| Crystal | Space group | System | Functional | Remark | Result |
|---|---|---|---|---|---|
| Ta5Mo2 | - | (001)-oriented slab, ≈14-Å-thick layer, film plane {310} in the underlying cubic frame, outermost Ta exchanged for Nb | r2SCAN meta-GGA | - | work function 3.59 eV |
| LaPdBi2 | - | (101)-oriented slab, ~8 Å thick, indexed on the ordered crystal's axes, outermost Bi replaced by Pb | HSE12 | - | computed band gap 0.00 eV |
| tetragonal CrNi14Cu | P4/mmm | V(Ni)^{×} (site 5 of 5), 32-atom supercell | r2SCAN meta-GGA | - | density of states within about 0.4 eV of the Fermi level 1.167 states/eV per atom; spin polarisation near the Fermi level -46.64 %; net spin moment of the cell 23.68 μB; largest spin moment on one atom 2.834 μB |
| (010)-oriented orthorhombic Sr3Mg2Au3Sn surface | Amm2 | film thickness 6.7 Å | GGA-PBEsol | - | surface energy 0.82 J/m² |
| monoclinic ordered InTe0.25Se0.5S0.25 | P2/m | - | PET-MAD-S 1.6+D3(BJ) (machine-learned potential) | - | shear modulus (Hill average) 15.51 GPa; Young's modulus (Hill average) 39.38 GPa; highest zone-centre vibration of the computed cell 273.9 cm⁻¹; Poisson's ratio (Hill average) 0.270 |
| SrNi4Ga2 | I4/mcm | - | GGA-PBEsol | - | elastic constant C33 228.7 GPa; elastic constant C44 29.83 GPa; Poisson's ratio (Hill average) 0.372; longitudinal speed of sound in a polycrystal 4.707 km/s; transverse speed of sound in a polycrystal 2.123 km/s; elastic Debye temperature 291.2 K |
| tetragonal TiAu2 | P4/nmm | - | GGA-PBEsol | - | density of states within about 0.4 eV of the Fermi level 0.494 states/eV per atom |
| rhombohedral W2Co3Ni3 | R32 | - | DFT-LDA | doubtful: it includes the strain energy of another functional's geometry | formation energy -0.08 eV per atom |
| Co2PtNi2 | - | (001)-oriented slab, thickness ≈ 8 Å, indexed as {110} in the underlying tetragonal cell, Mn substituted for the outermost Co | HISS | - | magnetic moment 1.79 μB per atom |
| cubic Ca6ZrSe8 | Fm-3m | H(i)^{×}, 30-atom supercell | MVS | doubtful: the moment doesn't fit the electron count, so bands are partly filled on this k-mesh | net spin moment of the cell 0.555 μB; largest spin moment on one atom 0.171 μB |
| monoclinic Li2ScMnSe4 | P2/m | Bi(Se) (next to 3 Li, 2 Mn and 1 Sc), substituted fraction x = 1/16 | GGA-PBEsol | - | lattice constant a 6.461 Å; lattice constant b 3.760 Å; lattice constant c 6.721 Å; mean distance from the doped site to its 6 nearest neighbours 2.875 Å; change in volume per atom 1.853 % |
| Cu10Sn3 | P63/m | Mn substituting for Cu (site 1 of 4), 1 in 20 | PET-OMat-S (machine-learned potential) | - | substitution energy 0.37 eV |
| BaMg3 | P63/mmc | (0001) surface, 8.1 Å film | HSE06 hybrid DFT | doubtful | density of states within about 0.2 eV of the Fermi level 0.944 states/eV per atom |
| orthorhombic ordered Mg0.25Cd0.75O | Pmmm | - | SevenNet-0 (machine-learned potential) | - | shear modulus (Hill average) 48.93 GPa; Young's modulus (Hill average) 131.3 GPa; Poisson's ratio (Hill average) 0.342; longitudinal speed of sound in a polycrystal 5.431 km/s; transverse speed of sound in a polycrystal 2.661 km/s; elastic Debye temperature 380.5 K |
| SnGeSTe | Pm | neutral S-on-Te antisite, 32-atom cell | HLE16 | - | computed widest gap near the Fermi level 0.447 eV; computed gap between filled and empty levels 0.447 eV |
| (110)-oriented tetragonal Pt4PdCu4 surface | I4/mmm | film thickness 11.3 Å | TM | - | computed band gap 0.00 eV |
| monoclinic Fe7Ga3 | C2/m | - | BEEF-vdW | - | density of states within about 0.2 eV of the Fermi level 0.537 states/eV per atom; spin polarisation near the Fermi level -42.45 %; largest spin moment on one atom 2.389 μB |
| tetragonal ZrIrGa5 | P4/mmm | V(Ir)^{×}, relative to the pure elements, supercell of 28 atoms | HSE06 hybrid DFT | doubtful: it includes the strain energy of another functional's geometry | formation energy 2.26 eV |
| tetragonal Cs3MnCl5 | I4/mcm | Cl(i)^{×}, 36-atom supercell | r2SCAN meta-GGA | - | net spin moment of the cell 19 μB; largest spin moment on one atom 4.377 μB |
| monoclinic AuAg6Zn2 | C2/m | - | r2SCAN meta-GGA | - | lattice constant a 10.40 Å; lattice constant b 2.999 Å; lattice constant c 10.10 Å; density 10.85 g/cm³; mean distance to the nearest neighbour 2.688 Å; β of the conventional cell 108.6 ° |
| tetragonal Na2MnSiSe4 | P-4 | - | HSE06 hybrid DFT | - | computed widest gap near the Fermi level 3.097 eV; computed gap between filled and empty levels 3.097 eV; largest spin moment on one atom 4.462 μB |
| purple plague (AuAl2) | - | Ag(Al), substituted fraction x = 1/32 | r2SCAN+SOC | doubtful | substitution energy 1.31 eV |
| MgHfFe4 | F-43m | - | GGA-PBEsol | - | lattice constant a 6.810 Å |
| BiAlTe3 | P21/m | (110) surface, 11.1 Å film | GGA-PBEsol | - | surface energy 0.24 J/m² |